Computed values

zinc-blende GaAs (space group F-43m), Pt on Ga's site, charge +1, spin 1, about Cs symmetry, nucleus: As with 4 Ga at 2.45 to 2.46 Å, 6.18 Å from the atom with the most spin by r²SCAN on HSE06 geometries (remark: the ground state is unsure; sensitive to the k-mesh) -> quadrupole coupling constant e²qQ/h of ⁷⁵As 15.2 MHz, spin density integrated over the atom's Voronoi cell 0.024 electrons